First-principles data

Formula; Symmetry; Theory; Remark; Excess enthalpy over a mechanical mixture of P4/nmm SrClBr and P4/nmm BaClBr [meV per atom]
Ba3SrCl4Br4; I4mm; TPSS; doubtful: it includes the strain energy of another functional's geometry; 3.842